Computed values

Calculations on gaseous MoCl5(NHtBu) (name: (tert-butylamido)pentachloromolybdenum) with ωB97M-V//ωB97X-D3(BJ) (remark: not checked against measurements) yield an anion vertical detachment energy (the anion is in loosely held pieces) of 4.27 eV.
With r²SCAN-D4//ωB97X-D3(BJ), we obtain for gaseous SiBr(NMe2)3 (name: bromotris(dimethylamino)silane) (remark: not checked against measurements; the ion is at best metastable) an anion vertical detachment energy of 1.73 eV.
Calculations on gaseous TaCl3 (name: tantalum trichloride) with ωB97M-V//ωB97X-D3(BJ) (remark: not checked against measurements; a ground state's spin is unsure) yield an anion vertical detachment energy of 1.76 eV.
Calculations on gaseous RuOCl (name: chlorooxoruthenium) with PBE0-D3(BJ)//ωB97X-D3(BJ) (remark: not checked against measurements) yield an anion vertical detachment energy of 2.99 eV.
With CCSD(T)//ωB97X-D3(BJ), we obtain for gaseous WF3Cl (name: chlorotrifluorotungsten) (remark: not checked against measurements) an anion vertical detachment energy of 2.76 eV.
Calculations on gaseous W(PH3) (name: (phosphine)tungsten) with CCSD(T)//ωB97X-D3(BJ) (remark: not checked against measurements) yield an anion vertical detachment energy (the anion is rearranged) of 1.46 eV.
Calculations on gaseous ReH3 (name: rhenium trihydride) with ωB97M-V//ωB97X-D3(BJ) (remark: not checked against measurements; the ion may have a lower form) yield an anion vertical detachment energy of 1.50 eV.
Calculations on gaseous GaMe3(OH2) (name: aquatrimethylgallium) with B2GP-PLYP-D3(BJ)//ωB97X-D3(BJ) (remark: not checked against measurements; the ion is at best metastable) yield an anion vertical detachment energy (the anion is in loosely held pieces) of 1.06 eV.
Calculations on gaseous CoCl(CO)3 (name: tricarbonylchlorocobalt) with ωB97M-V//ωB97X-D3(BJ) (remark: not checked against measurements) yield an anion vertical detachment energy of 2.32 eV.
Calculations on gaseous ZrMe(OMe) (name: methoxo(methyl)zirconium) with r²SCAN-D4//ωB97X-D3(BJ) (remark: not checked against measurements) yield an anion vertical detachment energy of 0.55 eV.
Calculations on gaseous SiF2(NH3) (name: amminedifluorosilicon) with r²SCAN-D4//ωB97X-D3(BJ) (remark: not checked against measurements; the ion is at best metastable) yield an anion vertical detachment energy (the anion is in loosely held pieces) of 0.95 eV.
Calculations on gaseous hfac (name: the neutral radical of the hexafluoroacetylacetonato ligand) with B2GP-PLYP-D3(BJ)//ωB97X-D3(BJ) (remark: not checked against measurements; spin-contaminated) yield an anion vertical detachment energy of 4.56 eV.